First-principles data

crystal & space group & functional & surface energy [J/m²] \\
\hline
Fe$_4$Co(101) surface & I4/mmm & DFT-r2SCAN & 2.75 \\